{"formula": "CeZn11", "sg": "I41/amd, no. 141", "xc": "r2SCAN", "reflectance (λ = 450 nm) [%]": 66, "reflectance (λ = 550 nm) [%]": 65, "reflectance (λ = 633 nm) [%]": 67, "reflectance (λ = 650 nm) [%]": 67}
{"formula": "Y2Ni4AuGe3", "sg": "P-4m2, no. 115", "xc": "r2SCAN", "reflectance (λ = 450 nm) [%]": 45, "reflectance (λ = 550 nm) [%]": 56, "reflectance (λ = 633 nm) [%]": 56, "reflectance (λ = 650 nm) [%]": 55}
{"formula": "FePt", "sg": "I41/amd", "xc": "r2SCAN", "reflectance (λ = 450 nm) [%]": 60, "reflectance (λ = 550 nm) [%]": 56, "reflectance (λ = 633 nm) [%]": 57, "reflectance (λ = 650 nm) [%]": 57}
{"formula": "ScMoB3", "sg": "Cmcm, no. 63", "xc": "r2SCAN", "reflectance (λ = 450 nm) [%]": 46, "reflectance (λ = 550 nm) [%]": 52, "reflectance (λ = 633 nm) [%]": 54, "reflectance (λ = 650 nm) [%]": 55}
{"formula": "Ta2Nb3Ru", "sg": "Cmmm", "xc": "r2SCAN", "reflectance (λ = 450 nm) [%]": 58, "reflectance (λ = 550 nm) [%]": 61, "reflectance (λ = 633 nm) [%]": 63, "reflectance (λ = 650 nm) [%]": 63}
{"formula": "Zr2RhCu", "sg": "P21/m", "xc": "r2SCAN", "reflectance (λ = 450 nm) [%]": 47, "reflectance (λ = 550 nm) [%]": 51, "reflectance (λ = 633 nm) [%]": 55, "reflectance (λ = 650 nm) [%]": 56}
{"formula": "Pd4Au3Pb", "sg": "I4/mmm, no. 139", "xc": "r2SCAN", "reflectance (λ = 450 nm) [%]": 53, "reflectance (λ = 550 nm) [%]": 58, "reflectance (λ = 633 nm) [%]": 60, "reflectance (λ = 650 nm) [%]": 59}
{"formula": "La2Cu5Al5", "sg": "Pmmm", "xc": "r2SCAN", "reflectance (λ = 450 nm) [%]": 59, "reflectance (λ = 550 nm) [%]": 59, "reflectance (λ = 633 nm) [%]": 58, "reflectance (λ = 650 nm) [%]": 58}
{"formula": "Ca3MgZn3", "sg": "P21/m", "xc": "r2SCAN", "reflectance (λ = 450 nm) [%]": 65, "reflectance (λ = 550 nm) [%]": 72, "reflectance (λ = 633 nm) [%]": 74, "reflectance (λ = 650 nm) [%]": 74}
{"formula": "Y6Sb2As3Te", "sg": "C2/m, no. 12", "xc": "r2SCAN+rVV10", "reflectance (λ = 450 nm) [%]": 35, "reflectance (λ = 550 nm) [%]": 35, "reflectance (λ = 633 nm) [%]": 36, "reflectance (λ = 650 nm) [%]": 36}
{"formula": "MgRh2Zn", "sg": "Fm-3m, no. 225", "xc": "r2SCAN", "reflectance (λ = 450 nm) [%]": 50, "reflectance (λ = 550 nm) [%]": 46, "reflectance (λ = 633 nm) [%]": 48, "reflectance (λ = 650 nm) [%]": 51}
{"formula": "La3PTe2", "sg": "Immm, no. 71", "xc": "r2SCAN+rVV10", "reflectance (λ = 450 nm) [%]": 26, "reflectance (λ = 550 nm) [%]": 21, "reflectance (λ = 633 nm) [%]": 15, "reflectance (λ = 650 nm) [%]": 14}
{"formula": "VNi6Zn", "sg": "P4/mmm, no. 123", "xc": "r2SCAN", "reflectance (λ = 450 nm) [%]": 68, "reflectance (λ = 550 nm) [%]": 71, "reflectance (λ = 633 nm) [%]": 71, "reflectance (λ = 650 nm) [%]": 72}
{"formula": "Au4Zn2Ga", "sg": "Cmcm, no. 63", "xc": "r2SCAN", "reflectance (λ = 450 nm) [%]": 73, "reflectance (λ = 550 nm) [%]": 75, "reflectance (λ = 633 nm) [%]": 77, "reflectance (λ = 650 nm) [%]": 77}
{"formula": "1T-NiTe2", "xc": "r2SCAN+rVV10", "reflectance (λ = 450 nm) [%]": 57, "reflectance (λ = 550 nm) [%]": 71, "reflectance (λ = 633 nm) [%]": 70, "reflectance (λ = 650 nm) [%]": 69}
{"formula": "BaY2Ag3", "sg": "P4/mmm, no. 123", "xc": "r2SCAN", "reflectance (λ = 450 nm) [%]": 40, "reflectance (λ = 550 nm) [%]": 35, "reflectance (λ = 633 nm) [%]": 35, "reflectance (λ = 650 nm) [%]": 42}
{"formula": "In2Sn", "sg": "C2/m, no. 12", "xc": "r2SCAN", "reflectance (λ = 450 nm) [%]": 85, "reflectance (λ = 550 nm) [%]": 86, "reflectance (λ = 633 nm) [%]": 85, "reflectance (λ = 650 nm) [%]": 84}
{"formula": "Sr2Mg3Cd", "sg": "R-3m, no. 166", "xc": "r2SCAN", "reflectance (λ = 450 nm) [%]": 52, "reflectance (λ = 550 nm) [%]": 76, "reflectance (λ = 633 nm) [%]": 81, "reflectance (λ = 650 nm) [%]": 81}
{"formula": "Sr3Zn3Al8", "sg": "Immm, no. 71", "xc": "r2SCAN", "reflectance (λ = 450 nm) [%]": 64, "reflectance (λ = 550 nm) [%]": 63, "reflectance (λ = 633 nm) [%]": 63, "reflectance (λ = 650 nm) [%]": 63}
{"formula": "Hf2ZrCo3", "sg": "Cmmm", "xc": "r2SCAN", "reflectance (λ = 450 nm) [%]": 49, "reflectance (λ = 550 nm) [%]": 43, "reflectance (λ = 633 nm) [%]": 44, "reflectance (λ = 650 nm) [%]": 43}
{"formula": "MnPtGa", "sg": "P-62m", "xc": "r2SCAN", "reflectance (λ = 450 nm) [%]": 48, "reflectance (λ = 550 nm) [%]": 50, "reflectance (λ = 633 nm) [%]": 47, "reflectance (λ = 650 nm) [%]": 48}
{"formula": "Pd3ZnIn3", "sg": "R-3m, no. 166", "xc": "r2SCAN", "reflectance (λ = 450 nm) [%]": 46, "reflectance (λ = 550 nm) [%]": 47, "reflectance (λ = 633 nm) [%]": 71, "reflectance (λ = 650 nm) [%]": 75}
{"formula": "Sc3MgAg4", "sg": "P4/mmm, no. 123", "xc": "r2SCAN", "reflectance (λ = 450 nm) [%]": 45, "reflectance (λ = 550 nm) [%]": 45, "reflectance (λ = 633 nm) [%]": 52, "reflectance (λ = 650 nm) [%]": 53}
{"formula": "HfPdZn11", "sg": "C2/m, no. 12", "xc": "r2SCAN", "reflectance (λ = 450 nm) [%]": 53, "reflectance (λ = 550 nm) [%]": 56, "reflectance (λ = 633 nm) [%]": 59, "reflectance (λ = 650 nm) [%]": 59}